{"compound": "In-Ga-Zn oxide (amorphous, 2:1:2 metal atomic ratio)", "system": "O atom (bonded to 1 In, 1 Ga and 2 Zn; 3.11 Å from the defect) at an O vacancy holding one H (charge -1; as H on metal; the missing O was bonded to 2 In and 2 Zn; nearest metals Zn at 2.0 Å, In at 2.1 Å, In at 2.3 Å, Zn at 2.4 Å and Ga at 2.7 Å)", "method": "LAK on r2SCAN geometries", "remark": "such values missed their lab check; a learned potential made the glass; it may ionize in a larger cell; metals trap two of the electrons, and in HSE06 such forms are almost never as stable as charge +1", "quadrupole coupling C_Q of ¹⁷O [MHz]": 1.81}
{"compound": "Al₇BN₈", "space_group": "Cm", "system": "substitutional indium on the aluminum site (In_Al), an ordered alloy, on the 4b site with 4 N neighbours at a mean 1.90 Å", "method": "G0W0@r2SCAN + r2SCAN relaxation energies", "remark": "the carriers may be the host's own; a charge may not be stable; the host's gap may be too narrow; not converged with the cell's size; not checked against measurements", "transition level above valence band (0/-1) [eV]": 5.26}